Crystal & Symmetry & Case & Method & Result \\
\hline
Ni4Cu3Al & Pmm2 & Sn substituting for Al, 1 in 4 & PBEsol+DMFT & largest long-lived d-shell local moment in the paramagnetic state 0.179 μ_B; largest instantaneous d-shell moment m$_{inst}$ 1.001 μ_B \\
Ta$_{2}$NbC$_{3}$ & P$\bar{3}$m1, trigonal & (10$\bar{1}$0) surface, 8.2 Å thin film & PBEsol+DMFT & largest long-lived d-shell local moment in the paramagnetic state 0.069 μ_B; largest instantaneous d-shell moment m$_{inst}$ 1.658 μ_B; ratio of the quasiparticle effective mass to the band mass 1.011 \\
D019 WCo$_{3}$ & P6$_{3}$/mmc, hexagonal & aluminum replacing tungsten ($\mathrm{Al_{W}}$), 1-in-6 replacement & PBEsol+DMFT & largest long-lived d-shell local moment in the paramagnetic state 0.231 μ_B; largest instantaneous d-shell moment m$_{inst}$ 1.456 μ_B \\
Mn2AgAl3 & P4/mmm & neutral Ag-on-Al antisite (next to 4 Ag, 4 Al and 4 Mn), 24-atom cell & PBEsol+DMFT & largest long-lived d-shell local moment in the paramagnetic state 2.649 μ_B; largest instantaneous d-shell moment m$_{inst}$ 3.027 μ_B \\